DFT results

[HSE06] VGa2O4 (Imma): DOS within ~0.4 eV of E_F = 0.055 states/eV per atom, largest local spin magnetic moment μ_spin = 2.322 μB
[MS-PBEl] Bi₃SbSe₈ (P1, No. 1) (remark: doubtful: it includes the strain energy of another functional's geometry): ΔH_f = -0.19 eV atom⁻¹
[HISS] Ba₃Sr₃Bi₂SbCl₃ (Cm, No. 8) (remark: doubtful): m_e* = 0.29 m_e
[r2SCAN] CsTlCdTiO₄ (I-4, No. 82): median optical excitation energy = 7.030 eV